First-principles data

With rev-vdW-DF2//r2SCAN+rVV10, we obtain for the reaction H(surface) + HI(g) → I(surface) + H2(g) on 4H-SiC(0001), with one H on each top Si atom, after replacing 1.0 H per nm² by I (0.98 nm² cell) (remark: r2SCAN+rVV10 missed its lab check on metals; on the hexagonally stacked one of this polytype's two terraces) an average ΔE of reaction over the coverage range from zero to the present coverage of -0.81 eV.
Calculations on the reaction HCl(g) → HCl(surface, split or whole) on Ge(110):H with one H on every top-layer Ge atom, after uptake of 2.2 HCl per nm² (1.36 nm² cell) with RPBE//r2SCAN+rVV10 (remark: r2SCAN+rVV10 missed its lab check on metals; a rebuilt layer, which a real surface needn't reach) yield an average ΔE of reaction over the coverage range from zero to the present coverage of -0.03 eV and an avg. reaction energy, initial coverage 1.5 nm⁻², final coverage as stated of -0.26 eV.
With RPBE//r2SCAN+rVV10, we obtain for the reaction N(surface) + 3/2 Cl2(g) → 3 Cl(surface) + 1/2 N2(g) on ZrN(100), initially unterminated, after 4.8 N/nm² were exchanged for 3 Cl each (0.84 nm² cell) (remark: not checked against measurements; a rebuilt layer, which a real surface needn't reach) an average ΔE of reaction over the coverage range from zero to the present coverage of -3.91 eV.
Calculations on the reaction 1/2 F2(g) → F(surface) on Si(111), with one F on each top Si atom, after adsorbing 10.4 F per nm² (1.15 nm² cell) with r2SCAN+rVV10 (remark: this method missed its lab check on metals; a rebuilt layer, which a real surface needn't reach) yield an average ΔE of reaction over the coverage range from zero to the present coverage of -4.09 eV and an avg. reaction energy, initial coverage 6.9 nm⁻², final coverage as stated of -4.34 eV.
With HSE06//r2SCAN+rVV10, we obtain for the reaction H(g) → H(surface) on rearranged bare (0001)-oriented beta-Si₃N₄ surface after adsorbing 4.0 × 10¹⁴ H atoms/cm² (1.50 nm² cell) (remark: not checked against measurements; its edge-sharing tetrahedra may be unusually reactive) an average ΔE of reaction over the coverage range from zero to the present coverage of -3.71 eV.
With RPBE//r2SCAN+rVV10, we obtain for the reaction F(g) → F(surface) on rearranged form of bare C54-TiSi2(001), after adsorbing 15.3 F per nm² (1.57 nm² cell) (remark: not checked against measurements; a rebuilt layer, which a real surface needn't reach) an average ΔE of reaction over the coverage range from zero to the present coverage of -4.76 eV.
Calculations on the reaction 1/2 O2(g) → O(surface) on O-covered Ag(111) at a coverage of 13.9 O atoms/nm², starting from the clean surface (0.86 nm² cell) with RPBE//r2SCAN+rVV10 (remark: r2SCAN+rVV10 missed its lab check; a rebuilt layer, which a real surface needn't reach) yield an average ΔE of reaction over the coverage range from zero to the present coverage of 0.00 eV and an avg. reaction energy, initial coverage 10.4 nm⁻², final coverage as stated of 0.16 eV.
With r2SCAN+rVV10, we obtain for the reaction 1/2 S2(g) → S(surface) on S-covered Rh(111) at a coverage of 16.1 S atoms/nm², starting from the clean surface (0.75 nm² cell) (remark: this method missed its lab check; a rebuilt layer, which a real surface needn't reach; r2SCAN+rVV10's magnetism here may be an artefact) an average ΔE of reaction over the coverage range from zero to the present coverage of -2.11 eV and an avg. reaction energy, initial coverage 12.1 nm⁻², final coverage as stated of -1.68 eV.
With HSE06//r2SCAN+rVV10, we obtain for the reaction O(surface) + Br2(g) → 2 Br(surface) + 1/2 O2(g) on initially bare (110)-oriented rutile SnO₂ after replacement of 7.0 × 10¹⁴ O atoms/cm² with 2 Br per atom removed (1.29 nm² cell) (remark: not checked against measurements; a rebuilt layer, which a real surface needn't reach; sensitive to the slab's thickness) an average ΔE of reaction over the coverage range from zero to the present coverage of 0.80 eV.
Calculations on the reaction H(surface) + HCl(g) → Cl(surface) + H2(g) on diamond(111), with one H on each top C atom, after replacing 4.6 H per nm² by Cl (0.88 nm² cell) with rev-vdW-DF2//r2SCAN+rVV10 (remark: r2SCAN+rVV10 missed its lab check on metals) yield an average ΔE of reaction over the coverage range from zero to the present coverage of 0.58 eV and an avg. reaction energy, initial coverage 1.1 nm⁻², final coverage as stated of 0.59 eV.
With rev-vdW-DF2//r2SCAN+rVV10, we obtain for the reaction O(surface) + 2 HF(g) → 2 F(surface) + H2O(g) on fluorinated monoclinic HfO₂(001), with 7.6 bridging F per nm², after replacing 2.8 O per nm² by 2 F each (1.05 nm² cell) (remark: not checked against measurements; a rebuilt layer, which a real surface needn't reach; the starting surface has a lower form) an average ΔE of reaction over the coverage range from zero to the present coverage of -1.63 eV and an avg. reaction energy, initial coverage 1.9 nm⁻², final coverage as stated of -1.49 eV.
Calculations on the reaction O(surface) + H2S(g) → S(surface) + H2O(g) on initially bare amorphous Al2O3, after replacing 9.9 O per nm² by S (1.11 nm² cell) with RPBE//r2SCAN+rVV10 (remark: not checked against measurements; a rebuilt layer, which a real surface needn't reach; one patch of a glass that a learned potential made; the slab may be too thin) yield an average ΔE of reaction over the coverage range from zero to the present coverage of 0.58 eV and an avg. reaction energy, initial coverage 7.2 nm⁻², final coverage as stated of 0.60 eV.
Calculations on the reaction NH3(g) → N(surface) + 3/2 H2(g) on N-covered W(110) at a coverage of 4.7 N atoms/nm², starting from the clean surface (0.85 nm² cell) with RPBE//r2SCAN+rVV10 (remark: r2SCAN+rVV10 missed its lab check) yield an average ΔE of reaction over the coverage range from zero to the present coverage of -0.75 eV.